Calculated properties

amorphous (In2O3)0.266(SiO2)0.367(ZnO)0.367; r2SCAN+rVV10 (remark: a learned potential made the glass); density 5.121 g/cm³; Young's modulus 91.5 GPa; mean coordination of the cations 4.71; mean bond length 1.980 Å; formation energy -2.14 eV/atom
amorphous Ge26Te35Se32S7; r2SCAN with HSE06's shift (remark: a learned potential made the glass; this method failed a lab check: Tauc gap, between like materials); calculated Tauc gap 0.952 eV